Computed values

Task: estimate the r²SCAN+rVV10 result for GaGeAsSe glass (atomic ratio Ga:Ge:As:Se = 20:25:6:49) (remark: a learned potential made the glass).
Answer: mean Born effective charge of arsenic -0.67 e, mean Born effective charge of gallium 2.51 e, mean Born effective charge of germanium 1.93 e and mean Born effective charge of selenium -1.91 e